4H-silicon carbide (space group P6₃mc, #186), Fe incorporated on the C sublattice, 4H polytype, quasi-cubic (k) C site, charge +2, 2 unpaired electrons, Fe relaxed off the site, no free-carrier scattering, 1e20 defects/cm³, 300 K, relaxation-time approximation / PBEsol (partly with r2SCAN force constants) + T-matrix and Boltzmann transport (remark: the same calculation in r2SCAN missed its lab check on dopants that give free carriers; the defect's scattering is probably a little low; leaves out scattering by the defect's spin or reorientation; may not be converged in the phonon mesh; from a small supercell, whose images affect the defect strongly; rough, as it relaxed to another structure than r2SCAN's; that move may be an artifact of one k-point; sensitive to a small gap between the defect's levels) / phonon frequency (below which 50% of the heat is carried): 2.0 THz / phonon mean free path (below which 50% of the heat is carried): 1600 nm
rock salt magnesia, Sc incorporated on the Mg sublattice, charge state +1, free-carrier scattering neglected, defect concentration 1 × 10²⁰ cm⁻³, T = 300 K, RTA / HSE06 (partly with r2SCAN force constants) + T-matrix and Boltzmann transport (remark: the same calculation in r2SCAN missed its lab check on dopants that give free carriers; the defect's scattering is probably a little low) / phonon frequency (below which 50% of the heat is carried): 6.0 THz / phonon mean free path (below which 50% of the heat is carried): 40 nm
B3 aluminium phosphide, Sb incorporated on the Al sublattice, charge state +2, free-carrier scattering neglected, defect concentration 1 × 10²⁰ cm⁻³, T = 300 K, RTA / HSE06 (partly with r2SCAN force constants) + T-matrix and Boltzmann transport (remark: the same calculation in r2SCAN missed its lab check on dopants that give free carriers; the defect's scattering is probably a little low) / phonon frequency (below which 50% of the heat is carried): 3.4 THz / phonon mean free path (below which 50% of the heat is carried): 69 nm
c-silicon, W interstitial defect, BTE-RTA at 300 K, neutral defect density of 1e20 cm^-3 / HSE06 (partly with r2SCAN force constants) + T-matrix and Boltzmann transport (remark: the same calculation in r2SCAN missed its lab check; from a small supercell, whose images affect the defect strongly) / phonon frequency (below which 50% of the heat is carried): 1.1 THz / phonon mean free path (below which 50% of the heat is carried): 1100 nm
cubic diamond (carbon), Fe interstitial defect, charge state -2, free-carrier scattering neglected, defect concentration 1 × 10²⁰ cm⁻³, T = 300 K, RTA / PBEsol (partly with r2SCAN force constants) + T-matrix and Boltzmann transport (remark: the same calculation in r2SCAN missed its lab check on dopants that give free carriers; from a small supercell, whose images affect the defect strongly) / phonon frequency (below which 50% of the heat is carried): 3.7 THz / phonon mean free path (below which 50% of the heat is carried): 2000 nm
monoclinic HfO2 (space group P21/c), Sc on Hf's site, charge -1, no free-carrier scattering, 1e20 defects/cm³, 300 K, relaxation-time approximation / r2SCAN + T-matrix and Boltzmann transport (remark: this method missed its lab check on dopants that give free carriers; the defect's scattering is probably a little low; the host's anharmonic force constants fit less well than usual) / phonon frequency (below which 50% of the heat is carried): 2.2 THz / phonon mean free path (below which 50% of the heat is carried): 42 nm
wurtzite aluminum nitride, Fe incorporated on the Al sublattice, 300 K, defect conc. 1E20/cm3, q = -1, 4 unpaired e⁻, relaxation-time approx., excl. free-carrier scattering / r2SCAN + T-matrix and Boltzmann transport (remark: this method missed its lab check on dopants that give free carriers; the defect's scattering is probably a little low; leaves out scattering by the defect's spin or reorientation) / phonon frequency (below which 50% of the heat is carried): 3.3 THz / phonon mean free path (below which 50% of the heat is carried): 160 nm
α-aluminum oxide (space group R3̄c, #167), Si incorporated on the O sublattice, defect charge +4, off-center Si resembling an interstitial next to a vacancy, scattering by free carriers excluded, 1e20 defects per cm³, at 300 K within the RTA / r2SCAN + T-matrix and Boltzmann transport (remark: this method missed its lab check on dopants that give free carriers; the defect's scattering is probably a little low) / phonon frequency (below which 50% of the heat is carried): 3.6 THz / phonon mean free path (below which 50% of the heat is carried): 53 nm
beta-silicon nitride, P incorporated on the N sublattice, P_N at Wyckoff position 6h, q = 0, relaxed off-center, defect concentration 1 × 10²⁰ cm⁻³, T = 300 K, within the RTA / r2SCAN + T-matrix and Boltzmann transport (remark: this method missed its lab check; may not be converged in the phonon mesh; this method makes the pure crystal's conductivity far too high) / phonon frequency (below which 50% of the heat is carried): 3.2 THz / phonon mean free path (below which 50% of the heat is carried): 370 nm
wurtzite GaN (space group P63mc), Ag on Ga's site, charge -2, no free-carrier scattering, 1e20 defects/cm³, 300 K, relaxation-time approximation / HSE06 (partly with r2SCAN force constants) + T-matrix and Boltzmann transport (remark: the same calculation in r2SCAN missed its lab check on dopants that give free carriers; the defect's scattering is probably a little low) / phonon frequency (below which 50% of the heat is carried): 1.8 THz / phonon mean free path (below which 50% of the heat is carried): 660 nm
zinc-blende BP (space group F-43m), Ta on B's site, neutral, 2 unpaired electrons, 1e20 defects/cm³, 300 K, relaxation-time approximation / PBEsol (partly with r2SCAN force constants) + T-matrix and Boltzmann transport (remark: the same calculation in r2SCAN missed its lab check; leaves out scattering by the defect's spin or reorientation; from a small supercell, whose images affect the defect strongly) / phonon frequency (below which 50% of the heat is carried): 5.6 THz / phonon mean free path (below which 50% of the heat is carried): 81 nm
zinc blende gallium(III) arsenide (space group F4̄3m, #216), Sn incorporated on the Ga sublattice, charge state +1, free-carrier scattering neglected, defect concentration 1 × 10²⁰ cm⁻³, T = 300 K, RTA / PBEsol (partly with r2SCAN force constants) + T-matrix and Boltzmann transport (remark: the same calculation in r2SCAN missed its lab check on dopants that give free carriers; the defect's scattering is probably a little low) / phonon frequency (below which 50% of the heat is carried): 1.5 THz / phonon mean free path (below which 50% of the heat is carried): 210 nm
wurtzite beryllia, C incorporated on the Be sublattice, defect charge -4, off-center C resembling an interstitial next to a vacancy, scattering by free carriers excluded, 1e20 defects per cm³, at 300 K within the RTA / PBEsol (partly with r2SCAN force constants) + T-matrix and Boltzmann transport (remark: the same calculation in r2SCAN missed its lab check on dopants that give free carriers; the defect's scattering is probably a little low) / phonon frequency (below which 50% of the heat is carried): 6.9 THz / phonon mean free path (below which 50% of the heat is carried): 29 nm
zinc blende Ge₀.₅Si₀.₅, Ni incorporated on the Si sublattice, RTA, T = 300 K, defect concentration 1×10²⁰ cm⁻³, charge state 0, ordered model / PBEsol (partly with r2SCAN force constants) + T-matrix and Boltzmann transport (remark: the same calculation in r2SCAN missed its lab check; rough, as its electronic state depends on the k-points; the real, disordered material conducts heat much less well; the force constants are rough; sensitive to a small gap between the defect's levels) / phonon frequency (below which 50% of the heat is carried): 2.7 THz / phonon mean free path (below which 50% of the heat is carried): 67 nm
zinc blende indium(III) arsenide (space group F4̄3m, #216), N incorporated on the As sublattice, BTE-RTA at 300 K, neutral defect density of 1e20 cm^-3 / PBEsol (partly with r2SCAN force constants) + T-matrix and Boltzmann transport (remark: the same calculation in r2SCAN missed its lab check; the host's gap nearly or wholly closes in this functional) / phonon frequency (below which 50% of the heat is carried): 0.93 THz / phonon mean free path (below which 50% of the heat is carried): 340 nm
B4 zinc(II) oxide, Li interstitial defect, charge state +1, free-carrier scattering neglected, defect concentration 1 × 10²⁰ cm⁻³, T = 300 K, RTA / HSE06 (partly with r2SCAN force constants) + T-matrix and Boltzmann transport (remark: the same calculation in r2SCAN missed its lab check on dopants that give free carriers; the defect's scattering is probably a little low) / phonon frequency (below which 50% of the heat is carried): 1.8 THz / phonon mean free path (below which 50% of the heat is carried): 210 nm
rutile SnO2 (space group P42/mnm), Li on Sn's site, charge -3, no free-carrier scattering, 1e20 defects/cm³, 300 K, relaxation-time approximation / PBEsol (partly with r2SCAN force constants) + T-matrix and Boltzmann transport (remark: the same calculation in r2SCAN missed its lab check on dopants that give free carriers; the defect's scattering is probably a little low) / phonon frequency (below which 50% of the heat is carried): 2.3 THz / phonon mean free path (below which 50% of the heat is carried): 58 nm
zinc-blende InP (space group F-43m), H on P's site, charge +2, H relaxed off the site, no free-carrier scattering, 1e20 defects/cm³, 300 K, relaxation-time approximation / HSE06 (partly with r2SCAN force constants) + T-matrix and Boltzmann transport (remark: the same calculation in r2SCAN missed its lab check on dopants that give free carriers; the defect's scattering is probably a little low) / phonon frequency (below which 50% of the heat is carried): 0.74 THz / phonon mean free path (below which 50% of the heat is carried): 760 nm
ZnTe (space group F-43m), 300 K, relaxation-time approximation / HSE06 (partly with r2SCAN force constants) + Boltzmann transport (3- and 4-phonon and isotope scattering) / phonon frequency (below which 10% of the heat is carried): 0.53 THz / phonon frequency (below which 50% of the heat is carried): 0.98 THz / phonon frequency (below which 90% of the heat is carried): 2.4 THz
bixbyite indium(III) oxide, Mg incorporated on the In sublattice, In site with C2 symmetry, charge state +1, free-carrier scattering neglected, defect concentration 1 × 10²⁰ cm⁻³, at 300 K, within the RTA / r2SCAN + T-matrix and Boltzmann transport (remark: this method missed its lab check on dopants that give free carriers; the defect's scattering is probably a little low) / phonon frequency (below which 50% of the heat is carried): 1.3 THz / phonon mean free path (below which 50% of the heat is carried): 120 nm
alpha-gallium(III) oxide, F incorporated on the O sublattice, charge state +1, free-carrier scattering neglected, defect concentration 1 × 10²⁰ cm⁻³, T = 300 K, RTA / r2SCAN + T-matrix and Boltzmann transport (remark: this method missed its lab check on dopants that give free carriers; the defect's scattering is probably a little low) / phonon frequency (below which 50% of the heat is carried): 2.6 THz / phonon mean free path (below which 50% of the heat is carried): 68 nm
c-boron nitride, S incorporated on the N sublattice, charge state +1, free-carrier scattering neglected, defect concentration 1 × 10²⁰ cm⁻³, T = 300 K, RTA / HSE06 (partly with r2SCAN force constants) + T-matrix and Boltzmann transport (remark: the same calculation in r2SCAN missed its lab check on dopants that give free carriers; the defect's scattering is probably a little low) / phonon frequency (below which 50% of the heat is carried): 7.5 THz / phonon mean free path (below which 50% of the heat is carried): 470 nm
zinc-blende AlAs (space group F-43m), Si on Al's site, charge +1, no free-carrier scattering, 1e20 defects/cm³, 300 K, relaxation-time approximation / r2SCAN + T-matrix and Boltzmann transport (remark: this method missed its lab check on dopants that give free carriers; the defect's scattering is probably a little low) / phonon frequency (below which 50% of the heat is carried): 2.2 THz / phonon mean free path (below which 50% of the heat is carried): 360 nm
diamond-cubic Ge (space group Fd-3m), Rh on Ge's site, charge -1, no free-carrier scattering, 1e20 defects/cm³, 300 K, relaxation-time approximation / HSE06 (partly with r2SCAN force constants) + T-matrix and Boltzmann transport (remark: the same calculation in r2SCAN missed its lab check on dopants that give free carriers; rough, as its electronic state depends on the k-points; rough, as an atom is too loosely held to be harmonic; the force constants are rough) / phonon frequency (below which 50% of the heat is carried): 2.6 THz / phonon mean free path (below which 50% of the heat is carried): 64 nm